Calculated properties

At the PBEsol on HSE06 geometries level, a Mo interstitial in α-alumina (space group R-3c) (charge +1, spin 1/2, about Ci symmetry, nucleus: Al with 6 O at 1.80 to 2.17 Å and 1 Mo at 2.26 Å, 2.26 Å from the atom with the most spin, mean of 2 alike) shows a ²⁷Al quadrupolar coupling constant of -10.9 MHz and a net spin within the atom's Voronoi cell of 0.004 electrons.
According to HSE06, a complex of an O-for-N substitution and a Ti-for-Al substitution in wurtzite aluminum nitride (charge -1, spin 3/2, about C1 symmetry, nucleus: Al with 3 N at 1.90 to 1.95 Å and 1 O at 1.91 Å, 2.85 Å from the atom with the most spin) has a ²⁷Al quadrupolar coupling constant of 6.06 MHz, a nuclear quadrupole coupling asymmetry η of 0.38, a net spin within the atom's Voronoi cell of 0.212 electrons, a s-projected spin magnetization within the atom's PAW sphere of 0.014 electrons, a PAW-sphere p spin population of the atom of 0.032 electrons and a Nd↑ − Nd↓ in the atom's PAW sphere of 0.019 electrons.